DFT results

Compound  Space group  Case  Functional  Remark  Result
Ca3Au8Si3  P-1  neutral Au vacancy (site 2 of 4), 28-atom cell, from the pure elements  HSE06  doubtful: it includes the strain energy of another functional's geometry  formation energy 1.07 eV
VCrIrSi(110) surface  #216  4.1 Å thick film  PBEsol  doubtful  mean distance to the nearest neighbour 2.417 Å; distance between the film's outermost nuclei 2.257 Å; shortest distance between two atoms 2.356 Å
In3SeF7  -  O_F (site 1 of 3) in a sheet, site fraction 1/21  r2SCAN  -  substitution energy 3.26 eV
In4SeS7  Cm  -  HSE06+D3(BJ)  doubtful  hole mass (harmonic mean over directions) 0.588 m_e
YCuPb(10-10) surface  #186  11.8 Å thick film  r²SCAN+rVV10  -  density of states within about 0.2 eV of the Fermi level 0.449 states/eV per atom
In2PAs  #8  Si_In (site 1 of 8), site fraction 1/16  r2SCAN  doubtful  substitution energy 1.43 eV
Y2Ir3AuSi4  C222  neutral Si-on-Au antisite, 40-atom cell  HSE06  -  density of states within about 0.4 eV of the Fermi level 0.404 states/eV per atom
Mg4PtPdGe2(11-20) surface  #187  8.8 Å thick film  PET-MAD-S 1.6 (machine-learned potential)  -  surface energy 1.00 J/m2
CdSnO2  #6  neutral V_Cd (site 3 of 3), 24-atom cell, μi = μi(pure element)  rev-vdW-DF2  -  formation energy 1.14 eV
barite-type strontium sulfate(001) surface  -  10.3 Å thick film  MACE-MPA-0 (machine-learned potential)  -  surface energy 0.49 J/m2
Yb3Pd4  R-3  Ca substituting for Yb, 1 in 12  r2SCAN  -  lattice constant a 13.04 Å; lattice constant c 5.724 Å; mean distance from the doped site to its 10 nearest neighbours 3.050 Å; change in volume per atom 0.250 %
WPt12  #204  -  PBEsol  -  computed band gap 0.00 eV